Computed values

## amorphous Ga-Zn oxide (Ga:Zn = 1:1), O atom (neighbours Ga at 1.87 Å (which has 4 O), Ga at 1.87 Å (4 O), Zn at 2.04 Å (4 O), Zn at 2.41 Å (4 O); 3.22 Å from the defect) at an O vacancy holding one H (charge -1; as H on metal; the missing O was bonded to 1 Ga and 2 Zn; nearest metals Zn at 1.5 Å, Zn at 2.1 Å, Ga at 2.7 Å, Ga at 2.9 Å and Ga at 3.4 Å)
r2SCAN meta-GGA results
remark: not checked against measurements; a learned potential made the glass; metals trap two of the electrons; without the cell's charged background, about 0.2 eV higher per unit of positive charge; with the core hole its sign may differ
initial-state O 1s binding energy relative to the average for oxygen in the defect-free film: 0.30 eV
initial-state O 1s core-level binding energy shift relative to the same atom in the defect-free structure: -0.58 eV